Calculated properties

Formula & System & Functional & Remark & Q$_{Bader}$ of Mo (ground state) [e] & Q$_{Bader}$ of Mo (final state, incl. core-hole charge) [e] & Spread of the Mo 3d5/2 initial-state shifts across like atoms (highest minus lowest) [eV] \\
\hline
Mo(110) with half a monolayer of O adsorbed at three-fold hollows in a (2×1) pattern & surface Mo atom (bonded to O and 10 Mo, and to Cl of the adsorbate; 1.1 Å below the adsorbate-free surface's top heavy atom; one of 4 alike) beside reacted Si2Cl6 (split into Cl4Si2 (on O) and 2 × Cl (on Mo)), adsorbed at a surface density of 0.89 × 10¹⁴ per cm² & r2SCAN on r2SCAN+rVV10 geometries & other products may be lower & 0.51 & 0.06 & 0.14 \\